niobium sulfide (NbS) (P-6m2, hexagonal), -0.75% uniaxial strain along [1-100] by r2SCAN -> density of states within about 0.2 eV of the Fermi level 0.597 states/eV per atom, mean Fermi velocity 5.813 10⁵ m/s, energy relative to the unstrained cell 0.650 meV/atom, uniaxial stress, positive in tension -1.851 GPa
PuGaSn intermetallic (P6/mmm, hexagonal) by v2-sregTM -> density of states within about 0.2 eV of the Fermi level 1.303 states/eV per atom, spin polarisation near the Fermi level 62.89 %, largest spin moment on one atom 5.327 μB
Hf2TiRu (P4/mmm), -0.75% biaxial strain in the (001) plane by OFR2 -> density of states within about 0.2 eV of the Fermi level 1.199 states/eV per atom, mean Fermi velocity 3.011 10⁵ m/s, energy relative to the unstrained cell 1.635 meV/atom, mean in-plane stress, positive in tension -1.860 GPa
WPd₃ intermetallic (P4/mmm, tetragonal) by HSE06 -> density of states within about 0.2 eV of the Fermi level 0.521 states/eV per atom, mean Fermi velocity 6.710 10⁵ m/s
HgCu5 (Amm2) by r2SCAN+D4+SOC -> density of states within about 0.2 eV of the Fermi level 0.270 states/eV per atom, energy relative to the P-62m structure 34.74 meV/atom
CaAu2Sn7 (I4/mmm) by PBEsol -> density of states within about 0.2 eV of the Fermi level 0.492 states/eV per atom
URuSb2 (P4/nmm) by LDA -> density of states within about 0.2 eV of the Fermi level 1.574 states/eV per atom, spin polarisation near the Fermi level 55.61 %, largest spin moment on one atom 1.026 μB
Sr₂Pt₃AuGa₄ intermetallic (P-4m2, tetragonal), on the lattice of Sr2Pt3AuSn4 by PBEsol (remark: doubtful) -> density of states within about 0.2 eV of the Fermi level 0.490 states/eV per atom
AsBiSb₂Sc₄ (P2/m, monoclinic) by HSE06 -> density of states within about 0.2 eV of the Fermi level 0.102 states/eV per atom
GeOTi₃ (Pm-3m, cubic) by r2SCAN+SOC -> density of states within about 0.2 eV of the Fermi level 0.713 states/eV per atom, largest spin moment on one atom 0.758 μB, largest orbital moment on one atom, in size 0.009 μB
YPdHg intermetallic (P-62m, hexagonal), on the lattice of YPdTl by PBEsol -> density of states within about 0.2 eV of the Fermi level 0.756 states/eV per atom
WCo2Ni (P4/mmm), +2.4% uniaxial strain along [001] by BLYP (remark: doubtful: the average over energy may be far from the value at the Fermi level itself, and can even change the other way) -> density of states within about 0.2 eV of the Fermi level 0.549 states/eV per atom
Ba₂RhPdSn₄ intermetallic (Amm2, orthorhombic), at 1.5 GPa by LDA -> density of states within about 0.2 eV of the Fermi level 0.448 states/eV per atom
CaScAl₆ intermetallic (P4/mmm, tetragonal), -1.5% biaxial strain in the (001) plane by OFR2 -> density of states within about 0.2 eV of the Fermi level 0.341 states/eV per atom
NiCl3 (R-3c) by vdW-DF2 -> density of states within about 0.2 eV of the Fermi level 0.627 states/eV per atom, spin polarisation near the Fermi level 37.95 %, largest spin moment on one atom 0.726 μB
FeAu₅Ag₂ intermetallic (I4/mmm, tetragonal) by HSE06 -> density of states within about 0.2 eV of the Fermi level 0.244 states/eV per atom, spin polarisation near the Fermi level -0.39 %, largest spin moment on one atom 3.616 μB
AlB₂O₆Sr (R-3, rhombohedral), at 2 GPa by r2SCAN+rVV10 -> density of states within about 0.2 eV of the Fermi level 0.769 states/eV per atom
MnMo intermetallic (P4/nmm, tetragonal) by r2SCAN (remark: not the ground state; doubtful) -> density of states within about 0.2 eV of the Fermi level 0.866 states/eV per atom, mean Fermi velocity 3.860 10⁵ m/s, spin polarisation near the Fermi level -16.28 %, largest spin moment on one atom 2.753 μB
YZnAl intermetallic (P6₃/mmc, hexagonal) by LDA (remark: doubtful: the average over energy may be far from the value at the Fermi level itself, and can even change the other way) -> density of states within about 0.2 eV of the Fermi level 0.606 states/eV per atom
AsC₂Hf₄Pb (P-6m2, hexagonal) by rSCAN -> density of states within about 0.2 eV of the Fermi level 0.257 states/eV per atom
2H-S₂V, +3.6% shear strain between [1-100] and [0001] by rev-vdW-DF2 -> density of states within about 0.2 eV of the Fermi level 0.567 states/eV per atom, spin polarisation near the Fermi level -34.89 %, largest spin moment on one atom 0.697 μB, energy relative to the unstrained cell 0.717 meV/atom, shear stress 0.349 GPa
titanium tantalum oxide (TiTaO₄) (I-4m2, tetragonal) by SCAN -> density of states within about 0.2 eV of the Fermi level 0.340 states/eV per atom, spin polarisation near the Fermi level 80.49 %, largest spin moment on one atom 0.667 μB
ScPt₆Bi intermetallic (P4/mmm, tetragonal) by PBEsol -> density of states within about 0.2 eV of the Fermi level 0.457 states/eV per atom
MoCo₃ intermetallic (P-6m2, hexagonal) by rVV10 -> density of states within about 0.2 eV of the Fermi level 1.137 states/eV per atom, mean Fermi velocity 2.882 10⁵ m/s, spin polarisation near the Fermi level -32.17 %, largest spin moment on one atom 1.683 μB